DFT results

An O atom (bonded to 2 Ga and 1 Zn; 2.95 Å from the defect) at interstitial H (charge -1; as H on metal; nearest metals Ga at 1.5 Å, Ga at 2.6 Å, Ga at 2.8 Å, Ga at 3.1 Å and Zn at 3.1 Å) in amorphous ternary oxide containing gallium and zinc in a mole ratio of 2 to 1 was studied in LAK on r2SCAN geometries (remark: such values missed their lab check; a learned potential made the glass; usually not the lowest form at this charge; includes a lasting rearrangement of the glass), where its ¹⁷O quadrupolar coupling constant C_Q equals 5.20 MHz.
An O atom (of a hydroxyl; neighbours Ga at 2.08 Å (which has 5 O), Ga at 2.12 Å (5 O), In at 2.28 Å (3 O); H at 0.974 Å; 0.97 Å from the defect) at interstitial H (charge -1; as a hydroxyl; nearest metals Ga at 2.4 Å, Ga at 2.5 Å, In at 2.5 Å, Ga at 3.3 Å and Ga at 3.5 Å) in amorphous In-Ga-Zn oxide (In:Ga:Zn = 1:4:1) was studied in LAK on r2SCAN geometries (remark: such values missed their lab check; a learned potential made the glass; the structure isn't a minimum in HSE06; metals trap two of the electrons, and in HSE06 such forms are almost never as stable as charge +1; includes a lasting rearrangement of the glass), where its ¹⁷O quadrupolar coupling constant C_Q equals -6.89 MHz and its η (EFG) equals 0.12.
An O atom (bonded to 4 Zn at 1.94 to 2.04 Å) in amorphous Ga-Zn oxide (Ga:Zn = 1:2) (defect-free, quenched sample 5) was studied in HSE06 on r2SCAN geometries (remark: such values missed their lab check; a learned potential made the glass), where its ¹⁷O quadrupolar coupling constant C_Q equals 4.82 MHz.
An O atom (bonded to 4 In; 3.83 Å from the defect) at an O vacancy holding two H (charge +2; as one H on metal and a hydroxyl; the missing O was bonded to 3 In and 1 Zn; nearest metals In at 2.0 Å, Zn at 2.3 Å, In at 2.4 Å, In at 2.8 Å and Zn at 2.8 Å) in amorphous 2:1:3 indium-gallium-zinc oxide was studied in r2SCAN (remark: such values missed their lab check; a learned potential made the glass), where its ¹⁷O quadrupolar coupling constant C_Q equals -2.54 MHz and its η (EFG) equals 0.11.
Within HSE06 on r2SCAN geometries, an O atom (bonded to 1 In and 3 Zn; 3.83 Å from the defect) at interstitial H (charge -1; as a hydroxyl; nearest metals Zn at 2.5 Å, Zn at 2.6 Å, Ga at 2.7 Å, In at 2.9 Å and Zn at 3.0 Å) in amorphous 1:1:2 indium-gallium-zinc oxide (remark: such values missed their lab check; a learned potential made the glass; metals trap two of the electrons, and in HSE06 such forms are almost never as stable as charge +1; includes a lasting rearrangement of the glass) is found to have a ¹⁷O quadrupolar coupling constant C_Q of 2.52 MHz.
An O atom (bonded to 3 In and 1 Ga; 2.48 Å from the defect) at an O vacancy holding two H (charge 0; as two H on metals; the missing O was bonded to 2 Ga; nearest metals Ga at 1.7 Å, Ga at 1.9 Å, Ga at 2.6 Å, In at 3.4 Å and In at 3.5 Å) in amorphous In-Ga oxide (In:Ga = 1:2) was studied in HSE06 on r2SCAN geometries (remark: such values missed their lab check; a learned potential made the glass; includes a lasting rearrangement of the glass), where its ¹⁷O quadrupolar coupling constant C_Q equals 3.74 MHz.
Within HSE06 on r2SCAN geometries, an O atom (bonded to 2 In and 1 Zn; to 2 In and 2 Zn without the defect; 2.71 Å from the defect) at interstitial H (charge +1; as a hydroxyl; nearest metals Zn at 2.3 Å, In at 2.7 Å, Zn at 2.8 Å, In at 2.9 Å and Zn at 3.0 Å) in amorphous ternary oxide containing indium and zinc in a mole ratio of 1 to 2 (remark: such values missed their lab check; a learned potential made the glass; includes a lasting rearrangement of the glass) is found to have a ¹⁷O quadrupolar coupling constant C_Q of 5.28 MHz.
An O atom (bonded to 2 In and 2 Zn; 2.58 Å from the defect) at an O vacancy with one H 2.3 Å away (charge -1; as H on metal; the missing O was bonded to 1 Ga and 3 Zn; the metals nearest to the vacant site are Ga at 1.5 Å, Zn at 1.7 Å, Zn at 1.7 Å, Zn at 2.6 Å and In at 3.4 Å) in amorphous 1:3:6 indium-gallium-zinc oxide was studied in LAK on r2SCAN geometries (remark: such values missed their lab check; a learned potential made the glass; metals trap two of the electrons, and in HSE06 such forms are almost never as stable as charge +1), where its ¹⁷O quadrupolar coupling constant C_Q equals -1.45 MHz.